Computed values

1. LaNiTi2 (space group P4/mmm, No. 123): r2SCAN density of states within about 0.2 eV of the Fermi energy 1.311 states/eV per atom, Drude plasma energy ħω_p averaged over directions 3.915 eV, in-plane Drude plasma frequency 4.084 eV, c-axis unscreened plasma energy 3.552 eV, direction-averaged ρλ 10.03 10⁻¹⁶ Ω m², basal-plane ρλ 9.548 10⁻¹⁶ Ω m²
2. ordered Ba0.75Ca0.25 (space group Pm-3m, No. 221), lattice parameters set to Ba3Sr values: r2SCAN density of states within about 0.2 eV of the Fermi energy 1.604 states/eV per atom, average electron speed at the Fermi level 1.891 10⁵ m/s, Drude plasma energy ħω_p averaged over directions 1.767 eV, direction-averaged ρλ 44.79 10⁻¹⁶ Ω m²
3. CrMgO6Te (space group P312, No. 149): PBEsol density of states within about 0.2 eV of the Fermi energy 0.452 states/eV per atom, spin polarization ratio near the Fermi energy 100 %, isotropic shear modulus μ (Hill approximation) 64.12 GPa, Young's modulus E in the Hill approximation 165.0 GPa, single-crystal elastic constant C11 279.7 GPa, single-crystal elastic constant C12 137.2 GPa
4. WRu2Cu (space group Cmcm): PBEsol density of states within about 0.2 eV of the Fermi energy 0.928 states/eV per atom, isotropic shear modulus μ (Hill approximation) 103.0 GPa, Young's modulus E in the Hill approximation 277.1 GPa, VRH Poisson's ratio 0.345, longitudinal sound velocity v_l (polycrystalline) 5.590 km s⁻¹, transverse elastic wave velocity in the polycrystal 2.719 km s⁻¹
5. AlNi7 (space group I4/mmm, No. 139), (100) biaxial strain, ε_∥ = +1.5%, ε_⊥ = 0: HSE06 density of states within about 0.2 eV of the Fermi energy 0.295 states/eV per atom, spin polarization ratio near the Fermi energy -13.86 %, largest atomic spin magnetic moment 0.994 μB
6. ordered Hf0.5Ti0.5Li (space group P4mm, No. 99): PBEsol density of states within about 0.2 eV of the Fermi energy 0.761 states/eV per atom, average electron speed at the Fermi level 2.776 10⁵ m/s, Drude plasma energy ħω_p averaged over directions 3.394 eV, in-plane Drude plasma frequency 3.384 eV, c-axis unscreened plasma energy 3.414 eV, direction-averaged ρλ 16.84 10⁻¹⁶ Ω m²
7. BaPdSnSi2 (space group I4mm), +1.5% shear strain between [001] and [110]: r2SCAN density of states within about 0.2 eV of the Fermi energy 0.347 states/eV per atom, elastic strain energy 0.758 meV atom⁻¹, σ_shear 0.707 GPa
8. Pd4InGaAl4 (space group C2/m), at 6 GPa: PBEsol density of states within about 0.2 eV of the Fermi energy 0.247 states/eV per atom
9. Mo5Ta3 (space group Cmmm, No. 65): LDA density of states within about 0.2 eV of the Fermi energy 0.525 states/eV per atom
10. Al6CuSi2 (space group P-62m, No. 189): MS-B86bl density of states within about 0.2 eV of the Fermi energy 0.354 states/eV per atom
11. CoTa2 (space group I4/mcm, No. 140), -1% equibiaxial strain in (001): LDA density of states within about 0.2 eV of the Fermi energy 0.840 states/eV per atom
12. MoTaZn4 (space group F-43m, No. 216): AM05 density of states within about 0.2 eV of the Fermi energy 0.434 states/eV per atom